Compound & Space group & Case & Functional & Remark & Result \\
\hline
short-circuited TaC(111)/Ga0.67Sc0.33N(0001)/TaC(111) capacitor with a wurtzite film and C-terminated electrodes & - & 8 cation layers thick, ordered alloy with zigzag minority-cation chains, rocksalt TaC strained to match the film, abrupt interfaces, single domain, layers numbered from the interface the polarization points away from & r2SCAN+rVV10 & not checked against measurements & out-of-plane polar cation–anion displacement in cation layer 7 0.58 Å; out-of-plane polar cation–anion displacement in cation layer 8 0.61 Å \\
cubic Y2O3 & Ia-3 & Mn on Y's site, charge +1, spin 3/2, on the Y site with 6 O at a mean 2.28 Å, about S6 symmetry, nucleus: O with 1 Mn at 2.00 Å and 3 Y at 2.34 to 2.36 Å, 2.0 Å from the atom with the most spin, mean of 6 alike & r2SCAN on HSE06 geometries & in a test radical the isotropic part was over 25% off the all-electron value & isotropic hyperfine parameter a for ¹⁷O -0.67 MHz; ¹⁷O anisotropic hfi parameter (A∥ − a)/2 3.47 MHz \\
Ge & - & substitutional Cd, at the measured lattice, charge 0, spin 1, about C3v symmetry, nucleus: Ge with 4 Ge at 2.44 to 2.45 Å, 3.93 Å from the atom with the most spin, mean of 3 alike & DFT-HSE06 & probably depends on the cell's size; sensitive to the k-mesh & Voronoi atomic spin population ρ 0.023 electrons; s-projected spin magnetization within the atom's PAW sphere 0.001 electrons; net p-electron spin within the atom's projector augmented-wave sphere 0.014 electrons; Nd↑ − Nd↓ in the atom's PAW sphere 0.001 electrons \\
clean AlN(0001)-2×2 with Al adatoms & - & reaction Si2H6(g) → SiH3* + SiH3* (dissociative adsorption; SiH3 goes to the Al adatom and SiH3 to the Al rest atom) at an adatom and the nearest rest atom (bare Al and bare Al), 1.00 nm² cell & r2SCAN+rVV10 & the saddle may be that of another motion & Si-Al distance at the transition state (a bond that the reaction forms, shorter of two) 2.76 Å; Si-Al distance at the transition state (a bond that the reaction forms, longer of two) 3.24 Å; Si-Si distance at the transition state (a bond that the reaction breaks) 2.34 Å \\
AlAs (F-43m) with Ge on 1.56% of the Al sites (3.4×10²⁰ cm⁻³) & - & periodic array of neutral dopants, at the undoped r2SCAN lattice, no spin-orbit coupling & LAK on r2SCAN geometries & not checked against measurements & projection of the CBM state onto Ge 2.2 %; minority-spin CBM minus majority-spin CBM 0.012 eV \\
N-doped tetragonal (P42/nmc) HfO2 with N on 3.12% of anion sites and charge-compensating O vacancies on 1.56% of O sites & - & clamping: polar-phase (001) plane at 0% biaxial strain, orientation: lowest in energy for this phase, cell: Hf32O61N2 & HSE06 on r2SCAN+rVV10 geometries & not checked against measurements; the tetragonal cell is distorted, and is tetragonal only on average & highest occupied level relative to that of the polar Pca2_1 film, aligned at the anions 0.27 eV; ΔEC relative to the polar Pca21 film (aligned at the anions) 0.54 eV \\
α-Ga2O3 (R-3c) with Ti at 6.25% of the Ga positions and a dopant density of 2.6 × 10²¹ /cm³ & - & neutral dopants repeated periodically, r2SCAN lattice constants of the undoped host, site symmetry 1, SOC neglected & TASK on r2SCAN geometries & not checked against measurements; another form is close in energy, and other methods may prefer it & computed ε̄_d(maj) − EV of the in-gap Ti d level, majority spin 4.26 eV; computed bottom of the Ti d level in the majority-spin channel within the bandgap, relative to the valence band maximum 4.25 eV; computed upper edge of the majority-spin Ti d in-gap level relative to the VBM 4.27 eV; filling of the majority-spin Ti d level in the gap 100 %; Ti-projected weight of the spin-majority Ti d gap state 88 % \\
α-cristobalite SiO2(101) surface with 4.9 NH2 groups per nm² & - & etch step (*O)3Si(NH2) + H2O(g) → (*O)3Si(OH) + NH3(g) (H2O replacing NH2), simulation cell of 1.63 nm² & transition-state theory on HSE06-D3(BJ)//r2SCAN+rVV10 with a ωB97M-V cluster correction & r2SCAN+rVV10 missed its lab check on barriers; the surface is metastable, as it has a lower form & log10(r/s⁻¹) for barrier crossing per vacant site from the gas at 1 Torr and 25 °C -15.3; log10(r/s⁻¹) for barrier crossing per vacant site from the gas at 1 Torr and 250 °C -8.0; log10(r/s⁻¹) for barrier crossing per vacant site from the gas at 1 Torr and 600 °C -4.1; log10 of the rate constant in s⁻¹ for reaction from the adsorbed state at 25 °C -12.9; log10 of the rate constant in s⁻¹ for reaction from the adsorbed state at 250 °C -2.4; log10 of the rate constant in s⁻¹ for reaction from the adsorbed state at 600 °C 3.2 \\
GaN & - & Mn on the Ga site neighboring In on the Ga site, charge 0, spin 2, about Cs symmetry, nucleus: Ga with 4 N at 1.93 to 1.96 Å, 3.23 Å from the atom with the most spin, mean of 2 alike & DD-PBE0 on HSE06 geometries & - & ⁶⁹Ga nuclear quadrupole coupling eQV_zz/h -6.74 MHz; Voronoi atomic spin population ρ 0.011 electrons \\
rutile GeO2 & P42/mnm & Si on Ge's site next to a vacancy of Ge, charge -2, spin 1, about C1 symmetry, nucleus: O with 2 Ge at 1.77 to 1.78 Å, 2.91 Å from the atom with the most spin & r2SCAN on HSE06 geometries & in a test radical the isotropic part was over 25% off the all-electron value & isotropic hyperfine parameter a for ¹⁷O -5.12 MHz; ¹⁷O anisotropic hfi parameter (A∥ − a)/2 -3.07 MHz \\
Cu diffusion along the coincidence interface of Ru(0001) with N-terminated wurtzite AlN(000-1) & - & periodic interface cell with 4:3 surface cells, 30° between the lattices, AlN strain 0.5% × 0.5% & DFT-r2SCAN & this method missed its lab check; an idealized interface & Em of the Cu–vacancy complex on Ru sites, ∥ [2-1-10] 2.23 eV; Em of the Cu–vacancy complex on Ru sites, ∥ [01-10] 2.23 eV \\
CH3OH(ads) → CH3O(ads) + H(ads) on Ir(111) with 1.9 nm⁻² of preadsorbed hexafluoroacetylacetonate & - & 1.61 nm² cell, hfac: hexafluoroacetylacetonate & harmonic transition-state theory on optB88-vdW//rev-vdW-DF2 & the same calculation in rev-vdW-DF2 missed its lab check on clean surfaces' barriers; the barrier may be too high, as the path starts above the reactants' lowest state; any barrier to entering the layer is left out & log10 of the reactive sticking probability at 300 °C, assuming no blocking by the layer -4.0 \\